Calculated properties

r2SCAN run on transport of a substitutional Ag atom with an accompanying vacancy on the Al sublattice along the Σ3 (111)[1-10] symmetric tilt grain boundary of CsCl-prototype IrAl (remark: not checked against measurements) finished: point-defect segregation energy from bulk IrAl (negative if exothermic) = 1.11 eV
PBEsol run on diffusion of the interstitial N along the coincidence interface of IrAl(110) with O-terminated α-quartz SiO2(0001), surface cell ratio 10:6, misorientation 0°, ε1 = 1.4% and ε2 = -0.6% in SiO2 (remark: the same calculation in r2SCAN missed its lab check; an idealized interface) finished: point-defect segregation energy from bulk IrAl (negative if exothermic) = -3.22 eV